compound, space group, case, theory, remark, energy of H2's fragments side by side in r2SCAN [eV]
Pd1 Th1 (210) surface, Pnma, -, r²SCAN, "on (210), next to Pd and Th", -0.81
N4 Ta1 Ti4 (310) surface, I4/m, -, r²SCAN, "on (310), next to Ta and Ti", -1.41
CsCl-type ZrZn (110) surface, -, -, r²SCAN, "on (110), next to Zn and Zr", -2.05
Mn2Co21B6, Fm-3m, (111) surface, r²SCAN, "on the MnB3 side of (111), next to Co and Mn", -0.65
Cu5 La1 Sn1 (101̄0) surface, P6₃/mmc, -, r²SCAN, "on (10−10), next to Cu and La", -0.71
Ca1 Ga4 Ni1 (112) surface, Cmcm, -, r²SCAN, "on (112), next to Ca, Ga and Ni", -0.79
Ir1 Mg1 O4 (010) surface, P2/c, -, r²SCAN, "on (010), next to O", -3.20
Cu1 Sn1 Zr1 (101) surface, Pnma, -, r²SCAN, "on (101), next to Cu, Sn and Zr", -1.28
In1 O1 Ti3 (130) surface, Cmcm, -, r²SCAN, "on (130), next to In and Ti", -1.26
O12 Se3 Y2 (100) surface, Pbcn, -, r²SCAN, "on (100), next to O", -3.29
S2 Sc4 Se1 (101̄7) surface, R3̄m, -, r²SCAN, "on (10−17), next to Sc", -2.28
Ti5Sb3, Pnma, (010) surface, r²SCAN, "on (010), next to Ti", -0.69
Cu2 In5 Zr4 (100) surface, P2/m, -, r²SCAN, "on the first side of (100), next to In and Zr", -0.99
Bi1 Sc6 Se3 (100) surface, P2₁/m, -, r²SCAN, "on (100), next to Sc", -2.20
Al1 Cu1 S4 Zn2 (101) surface, I4̄2m, -, r²SCAN, "on (101), next to Cu, S and Zn", -0.32
η2-CuAl (010) surface, -, -, r²SCAN, "on (010), next to Al and Cu", -0.16
Al1 Co2 Sc2 (001) surface, Immm, -, r²SCAN, "on (001), next to Co and Sc", -1.39
Ni7 Re3 (112̄) surface, C2/m, -, r²SCAN, "on (11−2), next to Ni and Re", -1.23
Cu1 Li2 Mg2 (011̄2) surface, R3̄m, -, r²SCAN, "on (01−12), next to Cu", -0.61
Eu3 H1 (112̄1) surface, P6₃/mcm, -, r²SCAN, "on (11−21), next to Eu", -1.76
As1 Cu1 Ge1 Se1 (010) surface, Pmn2₁, -, r²SCAN, "on (010), next to Se", 1.00
Al1 As4 Ge2 Nd2 (001) surface, C2/m, -, r²SCAN, "on (001), next to As", 0.44
C2 Cd1 Sc3 (0001) surface, P6₃/mmc, -, r²SCAN, "on the Sc side of (0001), next to Sc", -1.37
Ruddlesden-Popper Sr₃Fe₂O₆ (001) surface, -, -, r²SCAN, "on (001), next to O", -0.24